Computed values

Compound  Symmetry  Case  Method  Remark  Result
Cl4CuNa3  P-43m, No. 215  -  PW91  doubtful  directionally averaged hole effective mass (harmonic mean) 8.486 m₀
Pb3SnO4  Pm  -1% biaxial strain in the (001) plane  DFT (LDA)  doubtful  directionally averaged hole effective mass (harmonic mean) 0.681 m₀
cubic indium nitride  -  -4.5% (001) biaxial strain, out-of-plane dimension fixed  DFT-PBE  -  average nearest-neighbor distance 2.122 Å; minimum first-shell distance around N 2.122 Å; longest N bond length in the first coordination shell 2.122 Å
Ba3HfTi2O9  P4mm  -1% uniaxial strain along [001]  r2SCANh  -  computed minimum direct energy gap 3.132 eV